Calculated properties

When Cu/Cu(111), single adatom at a B-type step with alternating Cu and Sb edge atoms is calculated with PBEsol (remark: the same calculation in r2SCAN+rVV10 missed its lab check on barriers; the adatom is metastable, as it's lower once it enters or rearranges the surface; it may sink or react before it hops; the added element's arrangement is assumed), the barrier for descending the step by a hop, from its upper edge is 0.946 eV and the Ehrlich-Schwoebel barrier by a hop (descent saddle less terrace saddle) is 0.861 eV.